According to EAM (force field), WFe [Cmmm] (-1.2% biaxial strain in the (001) plane) has a cell volume per atom of 14 Å³ per atom. At the PBEsol level, Y₄Te₂Se [No. 166] shows a cell volume per atom of 28 Å³ per atom. According to SevenNet-l3i5 (machine-learned potential), GaVO4 [Cmmm] (at 15 GPa) has a cell volume per atom of 10 Å³ per atom. According to PBEsol, Ru₅Co [No. 187] has a cell volume per atom of 13 Å³ per atom.